Calculated properties

Compound & Space group & Functional & Remark & Result \\
\hline
SnSiC2 & P-4m2 & LDA & - & G_Hill 126.3 GPa; Young's modulus (Voigt–Reuss–Hill average) 307.8 GPa; maximum zone-centre vibrational frequency of the computational cell 726.6 cm⁻¹; alloy formation enthalpy from the F-43m parent compounds SiC and SnC 96.81 meV/atom; polycrystalline Poisson's ratio ν (Hill average) 0.218; longitudinal wave speed cL in a polycrystal 7.917 km/s \\
Bi3SbS2Te4 & Cm & PET-OMat-S (machine-learned potential) & doubtful: it relaxed to a cell whose proportions differ from the given one's by over 8% & G_Hill 6.11 GPa; Young's modulus (Voigt–Reuss–Hill average) 15.61 GPa \\
Cd2Zn4S3Se3 & Cm & MACE-MPA-0 (machine-learned potential) & - & G_Hill 22.09 GPa; Young's modulus (Voigt–Reuss–Hill average) 58.32 GPa; maximum zone-centre vibrational frequency of the computational cell 291.5 cm⁻¹; polycrystalline Poisson's ratio ν (Hill average) 0.320; longitudinal wave speed cL in a polycrystal 4.190 km/s; isotropic aggregate VS 2.155 km/s \\
half-Heusler LiGaSi & - & PBEsol & doubtful: differences from other cells or methods may come from unequal k-meshes, smearings or other settings & G_Hill 45.32 GPa; Young's modulus (Voigt–Reuss–Hill average) 110.1 GPa; C11 110.1 GPa; C12 41.53 GPa; C44 54.63 GPa \\